crystal	symmetry	functional	formation energy [eV per atom]
HgIn7	Fm-3m	DFT (PBEsol)	0.0